DFT results

crystal, space group, case, method, remark, substitution energy E_sub [eV]
Sc2Rh5B2Ge, P4/mbm, "tantalum at the scandium position (Ta_{Sc}), substitution level 1/8", optPBE-vdW, doubtful: it includes the strain energy of another functional's geometry, 1.92
Mg2InBi, P4/mmm, "arsenic at the bismuth position (As_{Bi}), substitution level 1/8", WC, doubtful: it includes the strain energy of another functional's geometry, -0.16
A15 V3Al, -, "indium at the aluminum position (In_{Al}), substitution level 1/8", rMS-RPBEl, doubtful: it includes the strain energy of another functional's geometry, 0.76
Zn6S3Se2Te, Cm, "Sb substituting for S (site 2 of 3), 1 in 9", DFT-r2SCAN, -, 2.85
Ti3Al7, P-1, "indium at the aluminum position (In_{Al}) (site 3 of 4), substitution level 1/21", PET-OMAD-S (machine-learned potential), -, 0.62
Ti2PdZn, F-43m, "gallium at the zinc position (Ga_{Zn}), substitution level 1/8", r2SCAN+D3(BJ), -, -0.77
tetragonal ADA (H6AsNO4), -, "silicon at the arsenic position (Si_{As}), substitution level 1/4", DFT-r2SCAN, doubtful: the cell's symmetry or starting geometry may have kept it from a lower structure, -2.70
hexagonal YGaO3, P63cm, "iron at the gallium position (Fe_{Ga}), substitution level 1/6", DFT-HSE06, -, 0.52